Calculated properties

[r2SCAN meta-GGA] trivalent silicon defect bonded to three carbon atoms near the interface of SiO2 on the polar faces of 4H-SiC, in the 4H-SiC, 0.8 Å away from interface 1 with SiO2, Si face (0001) (remark: one site in one model; shallow levels aren't counted): stable charge with the Fermi level at the VBM of 4H-SiC = 1 e, stable charge with the Fermi level at the CBM of 4H-SiC = 0.00 e